According to r2SCAN+D3(BJ), a neutral Te vacancy (site 1 of 6) in Bi2Sb4Se3Te6 [P3m1] (45-atom cell) has an average outward relaxation of the first-neighbor shell around the defect of -0.162 angstrom and a largest host-atom relaxation distance of 0.164 angstrom.